InScCu2Ba3O5Te2 [Cmmm] was studied in HSE06, where its total magnetic moment per atom equals 0.00 μ_B/atom.